{"compound": "neutral aqueous hydrolysis of SiH(GeH3)(SiH3)–GeH3 (a cluster mimicking SiGe) at the Si–Ge bond", "system": "pure water, 3 explicit water molecules added, via the associative pathway", "method": "LC-ωPBE-D3(BJ)/SMD//B3LYP-D4", "remark": "this method missed its lab check", "Gibbs free energy of association of the separated reactants into the reactant complex at 25 °C [kJ/mol]": 19.5, "relative free energy ΔG of the adduct IM1 at 25 °C (separated reactants taken as zero) [kJ/mol]": 127.2, "free energy of intermediate 2, with the bond cleaved and a new group on the centre, relative to the isolated reactants at 25 °C [kJ/mol]": 126.5, "Gibbs free energy change at 25 °C from the separated reactants to the third transition state (2 H transfers) [kJ/mol]": 122.1, "G(product complex) − G(separated reactants) at 25 °C [kJ/mol]": -12.8}
{"compound": "the aqueous cleavage of the B-O bond of BF2-OSi(OH)3 (a cluster model of borosilicate glass) by acid hydrolysis with H3O⁺", "system": "3 further explicit waters, etchant at 1 mol/L, associative path", "method": "PBE0-D3(BJ)/SMD//B3LYP-D4", "remark": "this method missed its lab check; in ωB97M-V/SMD it lies below a neighboring minimum, so is no barrier from that side; probably too high, as the hydronium must stay beside the bond", "Gibbs free energy of the second transition state (H transfer) relative to the separated reactants at 25 °C [kJ/mol]": 5.2}
{"compound": "Mo(110) (clean surface)", "system": "MoCl5 adsorbed on a full inhibitor layer of butanethiol (bound by BuSH → C4H9S* + ½ H2; 5.9 per nm²), 1.54 nm² periodic slab model", "method": "transition-state theory on optB88-vdW//r2SCAN+rVV10", "remark": "not checked against measurements; each molecule is taken to wait as the bound ion; it binds more strongly between the inhibitors; the adsorbed precursor is ionized, so this holds only at about one per cell; with estimated vibrations", "Arrhenius Ea for molecular desorption at 400 °C [eV]": 1.38, "decadic logarithm of the molecular desorption rate constant in s⁻¹ at 250 °C": 3.5, "decadic logarithm of the molecular desorption rate constant in s⁻¹ at 400 °C": 6.5, "decadic logarithm of the molecular desorption rate constant in s⁻¹ at 550 °C": 8.4}
{"compound": "hexagonal La2O3", "system": "Al replacing La (Al_La), most stable geometry for each charge state", "method": "HSE", "remark": "the supercell may bias an open shell's anisotropy; not checked against measurements", "formation energy shift per percent of tensile biaxial (001) strain, q = +1, at EF = EV [meV/%]": 207, "strain derivative of the defect formation energy for uniaxial stress along [100] (tensile strain positive), charge state +1, EF at the VBM, minimum over defect orientations [meV/%]": -4, "max ∂E_form/∂ε for [100] uniaxial stress, tension positive, maximum taken over orientations, charge state q = +1, εF = VBM [meV/%]": 55}
{"compound": "gaseous Pt(CO)3(NH3)⁺", "system": "doublet, cation of: amminetricarbonylplatinum", "method": "ωB97X-D3(BJ)", "distance from the Pt centre to the nearest ligand C atom [Å]": 1.964, "longest Pt–C distance from the central atom to a ligand [Å]": 2.007, "d(Pt–N) [Å]": 2.248, "minimum C-Pt-C angle [°]": 95, "largest carbon–platinum–carbon bond angle [°]": 153, "θ_min(C–Pt–N) [°]": 91}
{"compound": "Ru(0001) (clean surface)", "system": "reaction Hf(NMe2)4 → Hf(NMe2)3* + NMe2* (Hf(NMe2)4 = tetrakis(dimethylamido)hafnium) at a full inhibitor layer of butanoic acid (bound by nPrCOOH → C4H7O2* + ½ H2; 6.3 per nm²), less one molecule per cell,, 1.57 nm² supercell, gas pressure 10 Pa", "method": "transition-state theory on rev-vdW-DF2//r2SCAN+rVV10", "remark": "not checked against measurements; from a constrained structure, not a true saddle; with estimated vibrations", "log10 of the rate constant from the adsorbed state in s⁻¹ at 250 °C": -38.8}
{"compound": "amorphous InGaZnO4", "system": "O atom (bonded to 3 Ga; 2.52 Å from the defect) at an O vacancy (charge 0; the missing O was bonded to 1 Ga and 2 Zn; nearest metals Ga at 1.5 Å, Zn at 1.5 Å, Zn at 2.2 Å, Ga at 3.2 Å and Ga at 3.6 Å)", "method": "r²SCAN", "remark": "such values missed their lab check; a learned potential made the glass", "electric quadrupole coupling constant C_Q of the O-17 nucleus [MHz]": 3.91, "electric field gradient asymmetry parameter": 0.28}
{"compound": "Si", "system": "Bi-Cl pair (Bi_Si–Cl_i), charge 0, atom: Bi with 9 Si at 2.61 to 3.36 Å and 1 Cl at 2.71 Å, part of the defect", "method": "r2SCAN ΔSCF", "remark": "such values missed their lab check, which had only other elements; one k-point can split like atoms by about 0.3 eV; the frozen core may make Bi's shifts too large", "Bi 4f core-level binding energy shift relative to substitutional Bi on the Si site in charge state +1 [eV]": -0.95, "initial-state contribution to the Bi 4f core-level shift relative to substitutional Bi on the Si site in charge state +1 [eV]": -0.74, "final-state screening term in ΔEB(Bi 4f) relative to Bi_Si(q = +1) [eV]": -0.21}